Q: What does DFT-PBEsol give for the Sc-Pt-In compound Sc4Pt3In (space group #166)?
A: The bulk modulus is 127 GPa.

Q: What does DFT-PBEsol give for BaSb (barium antimonide) (space group #189)?
A: The bulk modulus is 31 GPa.

Task: estimate the DFT-PBEsol result for Sc2Sn2O7 (space group C2/m).
Answer: bulk modulus 116 GPa

Task: estimate the PET-OMAD-S (machine-learned potential) result for HgZnSSe (space group R3m).
Answer: bulk modulus 59 GPa

Q: What does DFT-r2SCAN give for Ba4CuPdSi6 (barium copper palladium silicide) (space group #42)?
A: The bulk modulus is 60 GPa.

As measured, InAs (zincblende, F-43m) has a bulk modulus of 57.9 GPa.
Task: estimate the DFT-PBEsol result for indium arsenide (space group #194).
Answer: bulk modulus 70 GPa

Task: estimate the PET-OMat-S (machine-learned potential) result for NaCrF6 (sodium chromium fluoride) (space group #225).
Answer: bulk modulus 22 GPa

Task: estimate the SevenNet-l3i5 (machine-learned potential) result for MgSiSe3 (space group #15).
Answer: bulk modulus 35 GPa